DFT results

Compound & Space group & System & Theory & Remark & Result & lab value \\
\hline
MgZrTiO5 & Cmc21 & - & PBEsol & doubtful & hole effective mass m_h* harmonically averaged over directions 1.140 m_0 & - \\
LaY3Ni4 & Cm & - & MACE-MPA-0 (machine-learned potential) & - & G_H 22.63 GPa; Young's modulus (Voigt–Reuss–Hill average) 61.37 GPa; Γ-point frequency of the computational cell's topmost phonon branch 164.4 cm^-1; alloy formation enthalpy from the Cmcm parent compounds LaNi and YNi 5.645 meV atom⁻¹; Poisson's ratio from the Hill-averaged bulk and shear moduli 0.356; longitudinal wave speed c_L in a polycrystal 3.988 km/s & - \\
Cs2KCo3Se6 & C2/m & -2.4% biaxial strain in the (100) plane & HSE06 & without LO-TO splitting & highest phonon wavenumber at q = 0 (without LO–TO splitting) 295 cm^-1 & - \\
AlAgZn & P-6m2 & - & WC & - & mean density of states in a window of roughly ±0.2 eV centred on E_F 0.397 states/eV per atom & - \\
TiNiIn5 & P4/mmm & - & WC & doubtful: it includes the strain energy of another functional's geometry & formation energy from the elements -0.03 eV atom⁻¹ & - \\
CaCdAsCl & R-3m & on the lattice of CaZnAsCl & SCAN+rVV10 & - & computed band gap 1.67 eV & - \\
TiO2 & Pa-3 & on the lattice of GeO2 & r2SCAN & - & one-third of the trace of the high-frequency dielectric tensor 8.295; direction-averaged n(0) 2.880; signed birefringence (n_ε − n_ω) 0.000 & unstrained TiO2 (phase not stated): refractive index = 2.71 (average index); unstrained TiO2 (rutile, P42/mnm): electronic permittivity = 7, size of the birefringence = 0.287 (at 589 nm) \\
SnGe3SeTe3 & R3m & - & PBEsol & - & cell volume per atom 26.1 Å^3/atom & - \\
NbRuAl & Cmcm & - & r2SCAN+SOC & - & formation energy from the elements -0.46 eV atom⁻¹ & - \\
Hf2NbSn & P4/mmm & - & PET-OMat-S (machine-learned potential) & - & bulk elastic modulus 120 GPa & - \\
In4Al3As2P5 & R3m & - & PBEsol & - & minimum optical phonon frequency ω_min at the Γ point (imaginary modes negative) 30.46 cm^-1 & - \\
GaB3Sb2As2 & Cm & +1% uniaxial strain along [010] & r2SCAN & doubtful: differences from other cells or methods may come from unequal k-meshes, smearings or other settings & minimum optical phonon frequency ω_min at the Γ point (imaginary modes negative) 41.40 cm^-1 & - \\